Calculated properties

| formula | space group | system | theory | remark | result |
|---|---|---|---|---|---|
| BaMnSb2 | I4/mmm | +2.4% biaxial strain in the (001) plane, other dimensions held | DFT (PBE) | not the ground state | mean distance to the nearest neighbour 3.113 Å |
| monoclinic GeC₃O₈ | C2 | +3% uniaxial strain along [100], other dimensions held | r2SCAN meta-GGA | - | mean distance to the nearest neighbour 1.404 Å; shortest distance from C to its first shell of neighbours 1.364 Å; longest distance from C to its first shell of neighbours 1.482 Å |